When the sulfur-antimony pair (S_Si–Sb_Si) in silicon (charge 0, spin 1/2, about C3v symmetry, nucleus: Si with 1 S at 2.31 Å and 3 Si at 2.33 to 2.35 Å, with the most spin, mean of 3 alike) is calculated with DD-PBE0 on HSE06 geometries (remark: the cell is far too small for this state; the isotropic part lacks core polarization), the ²⁹Si isotropic hyperfine coupling constant is -22.7 MHz and the silicon-29 dipolar hyperfine coupling constant (A∥ − A_iso)/2 is -8.69 MHz.

We ran r2SCAN on HSE06 geometries on an osmium-on-silicon substitution (Os_Si) in β-silicon nitride (charge +2, spin 1, about Cs symmetry, nucleus: Si with 4 N at 1.70 to 1.79 Å, 3.17 Å from the atom with the most spin) (remark: the ground state is unsure; the isotropic part lacks core polarization) and found that its ²⁹Si isotropic hyperfine coupling constant is -3.30 MHz and its silicon-29 dipolar hyperfine coupling constant (A∥ − A_iso)/2 is -0.91 MHz.

We ran DD-PBE0 on HSE06 geometries on Zn on Si's site in 3C-SiC in F-43m (3C polytype, charge -1, spin 1/2, about C3v symmetry, nucleus: Si with 4 C at 1.86 to 1.90 Å, 1.86 Å from the atom with the most spin, mean of 3 alike) (remark: the isotropic part lacks core polarization) and found that its ²⁹Si isotropic hyperfine coupling constant is 22.5 MHz and its silicon-29 dipolar hyperfine coupling constant (A∥ − A_iso)/2 is 0.42 MHz.

When manganese at an interstitial site (Mn_i) in zinc blende Si0.5Ge0.5 (an ordered alloy, charge +2, spin 5/2, about Td symmetry, nucleus: Si with 4 Ge at 2.40 to 2.47 Å and 1 Mn at 2.51 Å, 2.51 Å from the atom with the most spin, mean of 4 alike) is calculated with r2SCAN on HSE06 geometries (remark: the isotropic part lacks core polarization), the ²⁹Si isotropic hyperfine coupling constant is 1.88 MHz and the silicon-29 dipolar hyperfine coupling constant (A∥ − A_iso)/2 is 1.09 MHz.

When the germanium-sulfur pair (Ge_Si–S_O) in α-quartz silica in P3_221, trigonal (charge -1, spin 1/2, about C1 symmetry, nucleus: Si with 4 O at 1.58 to 1.63 Å, 3.22 Å from the atom with the most spin) is calculated with DD-PBE0 on HSE06 geometries (remark: a lower, rearranged state exists; the isotropic part lacks core polarization), the ²⁹Si isotropic hyperfine coupling constant is -14.2 MHz and the silicon-29 dipolar hyperfine coupling constant (A∥ − A_iso)/2 is -0.81 MHz.